We ran SevenNet-0 (machine-learned potential) on trigonal scandium gallium nitride (ScGaN$_2$) (No. 156) (at the lattice parameters of InGaN$_2$) and found that its lowest optical phonon at the zone centre (negative if imaginary) is 132.1 cm⁻¹. We ran r2SCAN on GaAlAsSb (P3m1) and found that its lowest optical phonon at the zone centre (negative if imaginary) is 64.66 cm⁻¹.